Simulation summary

According to HSE06@PBE, rock-salt RbBr (at 3 GPa) has a computed E_gap of 5.77 eV. As measured, RbBr (rocksalt, Fm-3m) at ambient pressure has a band gap of 7.4 eV.